Crystal  Space group  Functional  Remark  Mixing energy relative to CoNiP and CoNiAs in the P4/nmm structure [meV per atom]
Co4Ni4AsP3  I4mm  WC  doubtful: it includes the strain energy of another functional's geometry  8.452